{"compound": "SnHf2S6", "space_group": "C2/m, #12", "method": "r²SCAN+rVV10", "CBM effective mass [m₀]": 0.55}
{"compound": "fluorite-type Sn2Pt", "system": "+2.4% biaxial strain parallel to (110), zero out-of-plane strain", "method": "OFR2", "density of states N(E) averaged over approximately EF ± 0.2 eV [states/eV per atom]": 0.362, "average electron speed at the Fermi level [10⁵ m/s]": 8.699, "strain energy per atom [meV per atom]": 18.16, "average in-plane stress (tensile positive) [GPa]": 5.221}
{"compound": "BiSb3S4Te2", "space_group": "Cm, #8", "method": "PET-OMat-S+D3(BJ) (machine-learned potential)", "average volume per atom [Å^3/atom]": 26.8}
{"compound": "KPN2", "space_group": "Fd-3m, #227", "system": "at the lattice parameters of RbPN2", "method": "SCAN", "computed energy gap [eV]": 2.99}
{"compound": "Ta3AsP2", "space_group": "Fdd2, #43", "method": "r2SCAN", "computed energy gap [eV]": 0.00}
{"compound": "Cu2TaTi", "space_group": "Fm-3m, #225", "method": "PBEsol", "calculated density [g/cc]": 10.38, "average nearest-neighbor distance [Å]": 2.644, "cell parameter a [Å]": 6.107, "mean distance d_avg of the 8 nearest atoms from the Cu site [Å]": 2.644}
{"compound": "NbTi2Se6", "space_group": "R-3, #148", "method": "r²SCAN+D3(BJ)", "average volume per atom [Å^3/atom]": 21.8}
{"compound": "Y2IrSi", "space_group": "Amm2", "method": "HISS", "density of states N(E) averaged over approximately EF ± 0.2 eV [states/eV per atom]": 0.438, "average electron speed at the Fermi level [10⁵ m/s]": 4.084, "polycrystalline shear modulus in the Voigt-Reuss-Hill approximation [GPa]": 38.73, "modulus of elasticity (Hill average) [GPa]": 103.0, "Poisson's ratio (Voigt–Reuss–Hill average)": 0.330, "speed of sound (longitudinal, polycrystalline) [km/s]": 4.501}
{"compound": "InCdPSe", "space_group": "R3m, #160", "method": "HSE06", "computed minimum vertical band gap [eV]": 1.327}
{"compound": "BiLaCs2S4", "space_group": "P2/m, #10", "method": "r²SCAN+D4", "formation energy from the elements [eV/atom]": -1.60}
{"compound": "antiperovskite CuCo3N", "method": "SOGGA11", "formation energy from the elements [eV/atom]": -0.09}
{"compound": "ordered InSe2.5S0.5", "space_group": "P1, #1", "system": "-1% strain applied along the [001] axis", "method": "rVV10", "average volume per atom [Å^3/atom]": 28.7}
{"compound": "CuPt2B", "space_group": "P-3m1, #164", "method": "PBEsol", "minimum optical phonon frequency ω_min at the Γ point (imaginary modes negative) [cm-1]": 127.0}
{"compound": "CaSbS2Br", "space_group": "C2/m, #12", "method": "rev-vdW-DF2", "average volume per atom [Å^3/atom]": 26.5}
{"compound": "Mo2TaSi6", "space_group": "C222, #21", "method": "OFR2", "density of states N(E) averaged over approximately EF ± 0.2 eV [states/eV per atom]": 0.286}
{"compound": "Ga4PAs2Sb", "space_group": "I-4", "method": "PBEsol", "hole eff. mass (directional harmonic avg.) [m₀]": 0.080, "polycrystalline shear modulus in the Voigt-Reuss-Hill approximation [GPa]": 41.47, "modulus of elasticity (Hill average) [GPa]": 103.2, "elastic modulus C11 [GPa]": 106.2, "elastic modulus C12 [GPa]": 47.64}